Crystal & System & Functional & Remark & Lower limit of log10 of the uptake-rate ratio Mo(110)/SiO$_{2}$ at 250 °C & Lower limit of log10 of the uptake-rate ratio Mo(110)/SiO$_{2}$ at 350 °C & Upper bound for the uptake rate on Mo(110) relative to that on SiO$_{2}$, as log10, at 250 °C & Upper bound for the uptake rate on Mo(110) relative to that on SiO$_{2}$, as log10, at 350 °C \\
\hline
clean Mo(110) vs. amorphous SiO$_{2}$ with 4.1 OH/nm² & initial uptake of tricarbonyl(trimethylenemethane)ruthenium after the inhibitor acetylacetone (enol) (100 Pa; a full layer wherever it stays), at 10 Pa precursor & transition-state theory on r²SCAN+rVV10 (no better than guessing on published processes) & this method missed its lab check on sticking probabilities; first steps on ideal surfaces, not a film's selectivity; one patch of a glass that a learned potential made; the limits are for a further step that takes 1 s or no time; the reference surface relaxed to a lower form; the slab has a lower form; this approach missed its lab check on selectivity; uptake on Mo(110) may be too high & -21.0 & -17.8 & -19.5 & -14.5 \\